First-principles data

Ta(NH)F(ads) on nitrogen-terminated ε-TaN(10-11) was studied in rev-vdW-DF2, where its d(Ta_ads–N_surf), shortest equals 2.06 Å, its nearest-neighbour distance from adsorbate Ta to surface Ta equals 2.79 Å, its d(N_ads–Ta_surf), shortest equals 2.16 Å, its d(Ta–F) in the adsorbate equals 1.90 Å, its d(Ta–N) in the adsorbate equals 2.02 Å and its d(N–H) in the adsorbate equals 1.03 Å.